HSE gives an added C atom (bonded to 1 C at 1.47 Å and 3 Si at 1.70 to 2.06 Å; 6.5 Å into the 4H-SiC from the interface) at interstitial C (charge -2; 6.5 Å into the 4H-SiC from the interface) in a stack of SiO2 film on (11-20)-oriented 4H-SiC (remark: one small model of the interface) a carbon partial atomic charge (IAO scheme, ground state) of -0.98 e.